RbTlCdSe2 (C2/m) by PET-OMat-S+D3(BJ) (machine-learned potential) → arithmetic mean of the Voigt and Reuss shear moduli 8.87 GPa, E_VRH 22.60 GPa, ν_VRH 0.275, vL (polycrystal) 2.236 km s⁻¹, vt (polycrystal) 1.246 km s⁻¹, Debye temperature (elastic) 129.3 K
L10 CoPt (P4/mmm), Be substituting for Pt, 1 in 16 by DFT-PBEsol → ΔE_sub 0.10 eV